{"compound": "gaseous HfH2F", "system": "name: fluorodihydridohafnium", "method": "binary-encounter-Bethe (BEB) theory on Hartree-Fock orbitals with an ωB97M-V threshold", "remark": "not checked against measurements; Hartree-Fock's electronic state may differ from DFT's; a structure keeps a stray imaginary mode", "50 eV total electron ionisation (EI) cross-section [Å²]": 6.10, "70 eV total electron ionisation (EI) cross-section [Å²]": 6.35, "100 eV total electron ionisation (EI) cross-section [Å²]": 6.16, "200 eV total electron ionisation (EI) cross-section [Å²]": 4.95, "500 eV total electron ionisation (EI) cross-section [Å²]": 2.98, "1000 eV total electron ionisation (EI) cross-section [Å²]": 1.83}
{"compound": "Rh(CH2CHCH2)(CO) + H2O → RhH(CH2CHCH2)(OH)(CO) (gas phase, oxidative addition)", "method": "r2SCAN-D4//ωB97X-D3(BJ)", "remark": "the same calculation in ωB97M-V missed its lab check on transition metals' reaction enthalpies", "reaction enthalpy ΔHr (298 K) [kJ/mol]": -14.1}
{"compound": "nitrogen incorporated in place of oxygen in an amorphous oxide of In, Ga and Zn in the atomic ratio 2:3:1", "system": "on a host O site, original nearest neighbours Ga (1.84 Å), Ga (1.85 Å) and In (2.16 Å)", "method": "DFT (r2SCAN)", "remark": "a learned potential made the glass; not checked against measurements, and a related check on crystals missed; the RPA puts such levels lower in energy; one site in one model", "(+/-) level's depth below the conduction band minimum [eV]": 1.23}
{"compound": "the reaction AlH2Br* → AlH2* + Br* on Al-terminated γ-TiAl(110)", "method": "harmonic transition-state theory on optB88-vdW//rev-vdW-DF2", "remark": "the same calculation in rev-vdW-DF2 missed its lab check on barriers", "lg(k_rev/s⁻¹) at 300 °C, site-normalised, unit coverages": 11.7, "log10 of the fraction of gas-phase collisions with the surface that lead to reaction at 300 °C": 0.0}
{"compound": "amorphous In-Zn-O with In:Zn = 1:1", "system": "O atom (neighbours Zn at 1.93 Å (which has 4 O), In at 2.08 Å (5 O), Zn at 2.12 Å (4 O), In at 2.24 Å (6 O); 2.93 Å from the defect) at an O vacancy (charge +2; the missing O was bonded to 1 In and 3 Zn; nearest metals Zn at 2.3 Å, Zn at 2.3 Å, Zn at 2.5 Å, In at 2.5 Å and Zn at 3.0 Å)", "method": "LAK ΔSCF on r2SCAN geometries", "remark": "not checked against measurements; a learned potential made the glass; without the cell's charged background, about 0.2 eV higher per unit of positive charge", "O 1s BE shift vs. mean O BE of the defect-free film [eV]": 0.14}
{"compound": "m-Hf0.5Zr0.5O2 (-111) slab in vacuum (P21/c, 5 cation layers)", "system": "alternating Hf and Zr planes, 2×1 supercell, clean surfaces", "method": "r2SCAN+rVV10", "remark": "not checked against measurements", "mean cation–O bond length for 2-coordinate O at the surface [Å]": 1.98, "mean Bader charge qB of μ_2-O at the surface [e]": -1.21, "mean cation–O bond length for 3-coordinate O at the surface [Å]": 2.14, "mean Bader charge qB of μ_3-O at the surface [e]": -1.33, "mean cation–O bond length for 4-coordinate O at the surface [Å]": 2.19, "mean Bader charge qB of μ_4-O at the surface [e]": -1.36}
{"compound": "the reaction Al(Cp)* → Al* + (Cp)* on Al/Ni-terminated NiAl(110)", "method": "rev-vdW-DF2", "remark": "this method puts whole depositions too far uphill", "reaction energy for separately adsorbed reactants and products [eV]": 1.19}
{"compound": "pristine ruthenium (0001) substrate", "system": "Cl atom (in AlCl2; bonded to Al, and to Ru of the surface) of reacted AlCl3 (split into AlCl2 (on Ru) and Cl (on Ru)), 0.99 nm⁻² coverage", "method": "r2SCAN+rVV10", "remark": "other products may be lower", "r(Cl-Al) [Å]": 2.26, "interatomic distance of the Cl-Ru bond (adsorbate to substrate) [Å]": 2.49, "z − z(top heavy atom of the adsorbate-free surface) [Å]": 2.5}
{"compound": "gas-phase reaction MoI3 → MoI2 + I", "method": "PBE0-D3(BJ)", "bond dissociation enthalpy at 298 K [kJ/mol]": 250.0, "molar reaction entropy Δ_rS_m at 298 K and 1 bar [J/(mol K)]": 137}
{"compound": "silicon interstitial in amorphous Ta4N", "system": "optimized from starting points in the largest free-volume pockets, avg. over sites", "method": "DFT (r2SCAN)", "remark": "a learned potential made the glass", "Bader charge of Si at the saddle point of the lowest-barrier hop [e]": -0.94, "volume assigned to silicon by Bader partitioning at the transition state of the lowest-activation-energy hop [Å³]": 17.4, "magnetic moment of Si at the saddle point of the lowest-barrier hop [μB]": 0.0, "nearest-neighbour distance of Si at the saddle point of the lowest-barrier hop [Å]": 2.35}
{"compound": "MeSO3H adsorbed on amorphous SiO2 with 4.1 OH per nm²", "system": "intact molecule, surface coverage 0.69 nm^-2", "method": "RPBE-D3//r2SCAN+rVV10", "remark": "the same calculation in r2SCAN+rVV10 missed its lab check; distant slab atoms move, so it may depend on the cell's size; one small patch, and a learned potential made the glass; the surface is metastable, as it has a lower form", "binding energy to the surface (negative if bound) [eV]": -1.00}
{"compound": "HfCp2Cl2 adsorbed on 4H-SiC(0001), with one OH on each top Si atom", "system": "intact molecule, surface coverage 1.02 nm^-2", "method": "rev-vdW-DF2//r2SCAN+rVV10", "remark": "not checked against measurements; an idealized termination", "binding energy to the surface (negative if bound) [eV]": -0.59}